Calculated properties

Calculations on N on Sn's site in half-Heusler ZrNiSn (F-43m) with r2SCAN with HSE06 band edges (remark: further charges may be stable) yield a number of unpaired electrons (q = +1) of 0.00 and a number of unpaired electrons (q = 0) of 1.
With r2SCAN+rVV10 with HSE06 band edges, we obtain for a Mn dopant on a Mg site (Mn$_{Mg}$) in tetragonal MgHgTe$_{2}$ (I-42d) a number of unpaired electrons (q = +1) of 4 and a number of unpaired electrons (q = 0) of 5.
With r2SCAN with HSE06 band edges, we obtain for Ni on Cu's site in BiCuPdSe3 (P212121) (remark: further charges may be stable) a number of unpaired electrons (q = +1) of 2, a number of unpaired electrons (q = 0) of 1 and a number of unpaired electrons (q = -1) of 0.00.
With r2SCAN with HSE06 band edges, we obtain for a S dopant on a N site (S$_{N}$) in rhombohedral strontium cyanate (SrC$_{2}$O$_{2}$N$_{2}$) (R3c) (18b (0.02, 0.12, 0.64)) a number of unpaired electrons (q = +1) of 0.00, a number of unpaired electrons (q = 0) of 1 and a number of unpaired electrons (q = -1) of 0.00.